[SevenNet-0 (machine-learned potential)] orthorhombic NbRu₄CuAl₄ (Amm2), neutral Ru antisite on the Al site (Ru_Al) (next to 6 Al, 2 Cu and 6 Ru), 40-site supercell, all Δμ = 0 relative to the elemental phases: formation energy = 2.0 eV
[MACE-MPA-0 (machine-learned potential)] Hg3Zn5S6Se2 (P3m1), neutral Hg vacancy (site 1 of 3), 48-atom cell, from the pure elements: formation energy = 1.4 eV
[HSE06] Bi2S3 (P-1), neutral S vacancy (6-fold site), 30-atom cell, Bi-rich (remark: doubtful: it includes the strain energy of another functional's geometry): formation energy = 1.5 eV
[r2SCAN-L] tetragonal Au₅SiSb (P4/mmm), neutral missing Sb atom (v_Sb), 28-site supercell, all Δμ = 0 relative to the elemental phases (remark: doubtful: it includes the strain energy of another functional's geometry): formation energy = -0.1 eV
[r2SCAN+rVV10] trigonal potassium hexafluoropalladate(IV) (P3̄m1), neutral missing F atom (v_F), 27-site supercell, all Δμ = 0 relative to the elemental phases: formation energy = 3.0 eV
[HSE06] orthorhombic Mn₂FePdNi₈ (Amm2), neutral missing Ni atom (v_Ni) (site 4 of 5), 24-site supercell, all Δμ = 0 relative to the elemental phases (remark: doubtful: it includes the strain energy of another functional's geometry): formation energy = 2.2 eV
[BEEF-vdW] hexagonal ScNi₂Si (P6₃/mmc), neutral Si antisite on the Ni site (Si_Ni), 32-site supercell, all Δμ = 0 relative to the elemental phases (remark: doubtful: it includes the strain energy of another functional's geometry): formation energy = 0.6 eV
[LDA] Zr4GaSi (I422), neutral Si vacancy, 24-atom cell, from the pure elements (remark: doubtful: it includes the strain energy of another functional's geometry): formation energy = 3.9 eV
[MACE-MPA-0 (machine-learned potential)] orthorhombic Ti₃Pt₂NiSi₃ (Imm2), neutral missing Pt atom (v_Pt), 36-site supercell, all Δμ = 0 relative to the elemental phases: formation energy = 2.9 eV
[r2SCAN+D3(BJ)] monoclinic Cd₅ZnS₆ (Pm), neutral missing Cd atom (v_Cd) (site 2 of 5), 24-site supercell, all Δμ = 0 relative to the elemental phases (remark: doubtful: it includes the strain energy of another functional's geometry): formation energy = 4.6 eV
[SOGGA] monoclinic Mg₂RuCoSb₂ (C2/c), neutral Ru antisite on the Sb site (Ru_Sb), 24-site supercell, all Δμ = 0 relative to the elemental phases (remark: doubtful: it includes the strain energy of another functional's geometry): formation energy = 2.7 eV
[HSE06] orthorhombic In₃AlAs₂Sb₂ (Pmm2), neutral In antisite on the Sb site (In_Sb) (next to 4 In), 32-site supercell, all Δμ = 0 relative to the elemental phases (remark: doubtful: it includes the strain energy of another functional's geometry): formation energy = 1.7 eV